Calculated properties

- TiZr2MoN4 (No. 65): GGA-PBEsol K0 293 GPa
- AlIn2AuO6 (P-1): HSE K0 179 GPa
- InAlS2Se (No. 9): GGA-PBEsol K0 22 GPa
- Sn5GeSiC (Pm): PET-OMAD-S (machine-learned potential) K0 56 GPa